Calculated properties

When YGaSe2 (Pm) is calculated with PBEsol, the mean distance from the Y site to its 9 nearest neighbours is 2.969 Å.